Calculated properties

baddeleyite-type HfO2, Ca_Hf-S_O associate / r2SCAN meta-GGA (remark: Ca_Hf–S_O(+4) may not be converged; the host may rearrange around Ca_Hf(0)) / binding energy (Ca_Hf⁰ + S_O⁺⁴ → (Ca_Hf–S_O)⁺⁴, energy cost of separating the pair) 3.05 eV
monoclinic ZrO2, N_O-Si_Zr associate / HSE06 hybrid DFT (remark: the host may rearrange around N_O–Si_Zr(+7); N_O–Si_Zr(+7) may not be converged) / binding energy (N_O⁺⁵ + Si_Zr⁺¹ + h⁺ → (N_O–Si_Zr)⁺⁷, energy cost of separating the pair) 2.07 eV
α-Al2O3 (space group R-3c), C on Al's site next to a vacancy of O / r2SCAN meta-GGA (remark: C_Al–v_O(-2) can rearrange into a lower defect; C_Al–v_O can rearrange into a lower defect; the host may rearrange around C_Al(-2)) / binding energy (C_Al⁻² + v_O⁰ → (C_Al–v_O)⁻², energy cost of separating the pair) 2.30 eV
alpha-quartz SiO2 (space group P3_221), S_O-Zr_Si associate / HSE06 hybrid DFT (remark: S_O–Zr_Si(+3) may not be converged; S_O(+2) may not be converged; the host may rearrange around S_O(+2)) / binding energy (Fermi level at the valence band maximum, energy cost of separating the pair) 2.70 eV
4H-SiC (space group P6_3mc), pair made of a vanadium dopant on a Si site and H in an interstitial position / HSE06 hybrid DFT / binding energy (Fermi level at the valence band maximum, energy cost of separating the pair) 0.48 eV / binding energy (Fermi level in the middle of the gap, energy cost of separating the pair) 1.22 eV / binding energy (Fermi level at the conduction band minimum, energy cost of separating the pair) 0.35 eV / binding energy (neutral pair from neutral constituents, energy cost of separating the pair) 1.99 eV